Simulation summary

Q: What does optB88-vdW give for the neutral Vac_In defect (site 1 of 2) in CdIn2SeTe3 (P1) (35-atom host supercell)?
A: The calculated gap between filled and empty levels is 0.000 eV.

Q: What does HSE06 give for AuInO2 (R-3m)?
A: The hole mass (harmonic mean over directions) is 0.491 m_e.